First-principles data

Within PBEsol on HSE06 geometries, gallium-site magnesium next to gallium-site iron in wurtzite GaN (charge 0, spin 2, about Cs symmetry, nucleus: Ga with 4 N at 1.91 to 1.98 Å, 3.21 Å from the atom with the most spin, mean of 2 alike) (remark: the sign means little, as η is near 1) is found to have a ⁶⁹Ga nuclear quadrupole coupling eQV_zz/h of 12.5 MHz.

Zn on Ga's site next to interstitial H in β-Ga2O3 in C2/m (charge +1, spin 1/2, on the Ga site with 4 O at a mean 1.84 Å, about C1 symmetry, nucleus: Ga with 6 O at 1.92 to 2.06 Å, 2.04 Å from the atom with the most spin) was studied in DD-PBE0 on HSE06 geometries (remark: the sign means little, as η is near 1), where its ⁶⁹Ga nuclear quadrupole coupling eQV_zz/h equals 11.7 MHz.

Within r²SCAN on HSE06 geometries, Tc on Ga's site in InGaZnO4 in P2/m (Ga and Zn ordered in rows, charge 0, spin 2, about Cs symmetry, nucleus: Ga with 5 O at 1.84 to 2.23 Å, 3.41 Å from the atom with the most spin, mean of 2 alike) is found to have a ⁶⁹Ga nuclear quadrupole coupling eQV_zz/h of 15.5 MHz and a spin-up minus spin-down electron count in the atom's Voronoi cell of 0.014 electrons.

An aluminum vacancy defect next to aluminum-site gallium in corundum (Al₂O₃) (charge 0, spin 3/2, about C1 symmetry, nucleus: Ga with 6 O at 1.87 to 2.06 Å, part of the defect, 2.03 Å from the atom with the most spin) was studied in PBEsol on HSE06 geometries (remark: a state with opposed spins is lower; the ground state is unsure), where its ⁶⁹Ga nuclear quadrupole coupling eQV_zz/h equals 12.8 MHz and its spin-up minus spin-down electron count in the atom's Voronoi cell equals -0.002 electrons.

Within hybrid DFT (HSE06), Ga on Si's site next to Mg on Si's site in alpha-quartz SiO2 in P3221 (charge 0, spin 1/2, about C1 symmetry, nucleus: Ga with 4 O at 1.74 to 2.21 Å, part of the defect, 3.55 Å from the atom with the most spin) is found to have a ⁶⁹Ga nuclear quadrupole coupling eQV_zz/h of 72.6 MHz, a η_EFG of 0.24 and a spin-up minus spin-down electron count in the atom's Voronoi cell of 0.000 electrons.